## polar orthorhombic (Pca21) HfO2 with Zr on 50% of the cation sites, with the dopants filling adjacent cation planes in turn, normal to the polar phase's b axis, stress-free, Hf16Zr16O64 cell, uniform polarization reversal with oxygen crossing the cation planes, through Pbcm
r2SCAN+rVV10 results
cell volume per cation at the saddle point: 32.63 Å³
calculated E_gap (at the transition state): 4.63 eV

## the gas-phase ion-pair formation e⁻ + Ni(C2H4)(CO)3 → Ni(CO)3⁻ + C2H4⁺ + e⁻
ωB97M-V//ωB97X-D3(BJ) results
remark: not checked against measurements
Eth (thermochemical, 0 K): 9.98 eV

## non-crystalline InGaZnO4 carrying 6.9 OH per nm² of surface, surface Zn atom (bonded to 4 O; 2.6 Å below the adsorbate-free surface's top heavy atom) beside the adsorbed product of the step O-H* + O-Mg(C5H5)* → (O)2Mg* + CpH (earlier: MgCp2 binds at O-H and loses Cp as CpH), coverage 0.86 per nm²
r2SCAN ΔSCF on r2SCAN+rVV10 geometries results
remark: its lab check passed, but had no case like this; one small patch, and a learned potential made the glass; the surface is metastable, as it has a lower form; its calibration, in a metal, may not carry over; the product may have lower forms
binding energy Eb of the zinc 2p3/2 level with respect to the vacuum level of the surface without adsorbates (calibrated to one measured line): 1026.35 eV

## aqueous cleavage of the Si-O bond of Si(OH)2-O in the ring Si(OH)2O(SiH2O)4 (a cluster model of SiO2) by H3PO4, 3 further explicit waters, etchant at 1 mol/L, associative path
r2SCAN-D4/SMD//B3LYP-D4 results
remark: this method missed its lab check; in ωB97M-V/SMD it lies below a neighboring minimum, so is no barrier from that side
G(TS1) − G(separated reactants) for Si–O formation at 25 °C: 43.9 kJ/mol

## β-Si3N4(0001) with 6.0 NH2 and 6.0 NH per nm², surface N atom (bonded to 2 H and Si, and to Hf of the adsorbate; donating an H bond to Cl, donating an H bond to N; level with the adsorbate-free surface's top heavy atom; one of 3 alike) beside the adsorbed product of the step N-HfCl3* + NH3 → N-HfCl2(NH2)* + HCl (earlier: HfCl4 binds at N-H and loses Cl as HCl), coverage 0.67 per nm²
r2SCAN+rVV10 results
remark: the product may have lower forms
smallest bonded N–H distance: 1.01 Å
longest N–H bond: 1.02 Å
N-Si bond distance: 1.75 Å
substrate–adsorbate bond distance d(N–Hf): 2.55 Å
H···Cl distance of the donated hydrogen bond: 2.30 Å
H···N distance of the donated hydrogen bond: 2.26 Å

## pair of neutral He and Pb atoms in vacuum, lowest electronic state found, head-on collision, by centre-of-mass energy
scalar-relativistic ωB97M-V results
remark: not checked against measurements
r_min at 300 eV: 0.4949 Å
r_min at 1000 eV: 0.3131 Å
r_min at 3000 eV: 0.1894 Å

## the aqueous cleavage of the Sn-O bond of Sn(CH3)(OH)2-OSn(OH)2CH3 (a cluster model of a tin-oxo resist) by two HF, 3 further explicit waters, etchant at 1 mol/L, its parts already together, a path on which the metal first binds the new group
PBE0-D3(BJ)/SMD//B3LYP-D4 results
remark: this method missed its lab check; includes the metal's uptake of water; the metal may hold too few waters; forms with a further bridge, which can be much lower, were left out
G(reactant complex) − G(separated reactants) at 25 °C: -19.5 kJ/mol
G(TS1) − G(separated reactants) for Sn–F formation at 25 °C: 10.8 kJ/mol
ΔG of the first intermediate (bond unbroken, new non-aqua ligand on the metal) vs. separated reactants at 25 °C: -22.9 kJ/mol
ΔG(IM2) relative to isolated reactants (bond unbroken, new metal-bound group other than H₂O, T = 25 °C): -38.4 kJ/mol
ΔG(separated reactants → Int3, 25 °C) with the bond unbroken and a new metal-bound group other than H₂O: -60.2 kJ/mol
G_rel of the 4th TS (3 hydrogen transfers, 25 °C, zero at separated reactants): -32.9 kJ/mol

## antipolar orthorhombic (Pbca) ZrO2 co-doped with 6.25 cat.% Gd and 6.25 cat.% Ta, stress-free, one quasi-random Zr28Gd2Ta2O64 cell
r2SCAN+rVV10 results
remark: not checked against measurements
energy relative to the polar o-phase (Pca2_1): -14.5 meV per formula unit

## non-polar orthorhombic (Pbcn) Hf0.5Zr0.5O2 with Ga on 6.25% of the cation sites and F on 3.12% of the anion sites, stress-free, one quasi-random Hf15Zr15Ga2O62F2 cell
r2SCAN+rVV10 results
average effective coordination number of O: 2.9
mean bond length at O sites: 2.075 Å
average effective coordination number of F: 2.9
mean bond length at F sites: 2.219 Å

## Si(100)-(2×1), with one F on each dimer atom, N atom (bonded to 2 H and N, and to Si of the surface) of intact adsorbed N2H4, coverage 0.85 per nm²
PBEsol ΔSCF on r2SCAN+rVV10 geometries results
binding energy Eb of the nitrogen 1s level with respect to the vacuum level of the surface without adsorbates (calibrated to one measured line): 407.12 eV

## a-InZnO (In:Zn = 1:1), In atom (bonded to 5 O; to 6 O without the defect; 2.35 Å from the defect) at an O vacancy (charge +2; the missing O was bonded to 4 In; nearest metals In at 2.3 Å, In at 2.3 Å, In at 2.3 Å, In at 2.5 Å and In at 3.3 Å)
r2SCAN meta-GGA results
remark: such values missed their lab check, which had only other elements; a learned potential made the glass; the structure isn't a minimum in HSE06; includes a lasting rearrangement of the glass
C_Q(¹¹⁵In): 274 MHz
η (EFG): 0.49

## 4H-carborundum, pair made of a silicon vacancy and fluorine at an interstitial site, 4H polytype, charge 0, spin 3/2, on the hexagonal site of Si, about Cs symmetry, nucleus: C with 4 Si at 1.87 to 1.89 Å, 2.87 Å from the atom with the most spin, mean of 3 alike
r2SCAN on HSE06 geometries results
remark: a state with opposed spins is lower; not HSE06's ground state
N↑ − N↓ in the atom's Voronoi cell: 0.037 electrons